## wurtzite AlN (P6₃mc), Zr_Al–B_Al, charge -1, spin 1, about Cs symmetry, nucleus: B with 3 N at 1.45 to 1.54 Å, part of the defect, 2.98 Å from the atom with the most spin
HSE06 results
remark: sensitive to the k-mesh
¹¹B quadrupolar coupling constant C_Q: 3.56 MHz
quadrupolar asymmetry parameter η_Q: 0.21
spin density integrated over the atom's Voronoi cell: 0.022 electrons
integrated s spin density inside the atomic PAW sphere: 0.008 electrons
integrated p spin density inside the atomic PAW sphere: 0.012 electrons

## hexagonal BN, N_B–N_B, at the measured lattice, charge -1, spin 1/2, about C1 symmetry, nucleus: B with 3 N at 1.46 to 1.49 Å, 2.5 Å from the atom with the most spin
HSE06 results
remark: a lower, rearranged state exists
¹¹B quadrupolar coupling constant C_Q: 2.97 MHz
quadrupolar asymmetry parameter η_Q: 0.10
spin density integrated over the atom's Voronoi cell: 0.014 electrons
integrated s spin density inside the atomic PAW sphere: 0.002 electrons
integrated p spin density inside the atomic PAW sphere: 0.007 electrons

## 3C-SiC (F-43m), B on C's site next to a vacancy of C, 3C polytype, charge 0, spin 1/2, about Cs symmetry, nucleus: B with 4 Si at 1.92 to 1.97 Å, part of the defect, 4.62 Å from the atom with the most spin
r2SCAN on HSE06 geometries results
¹¹B quadrupolar coupling constant C_Q: 0.82 MHz
spin density integrated over the atom's Voronoi cell: 0.002 electrons

## rocksalt MgO, B_Mg–B_Mg, charge +1, spin 1/2, about C2 symmetry, nucleus: B with 3 O at 1.43 to 1.49 Å, 1 B at 1.82 Å and 3 Mg at 2.43 to 2.44 Å, part of the defect and with the most spin, mean of 2 alike
HSE06 results
remark: this charge is never the stable one
¹¹B quadrupolar coupling constant C_Q: -0.60 MHz
quadrupolar asymmetry parameter η_Q: 0.27
spin density integrated over the atom's Voronoi cell: 0.297 electrons
integrated s spin density inside the atomic PAW sphere: 0.042 electrons
integrated p spin density inside the atomic PAW sphere: 0.177 electrons